Simulation summary

Crystal & Space group & Functional & Crystal density [g/cm³] & Signed distance to the hull of all other phases (positive above) [meV atom⁻¹] & Cohesive energy of the solid [eV atom⁻¹] & Electronic density of states at the Fermi level N(EF) [per eV per atom] \\
\hline
Fe3Ir4Al & Im-3m & DFT (r2SCAN) & 14.92 & -8 & 6.18 & 0.11 \\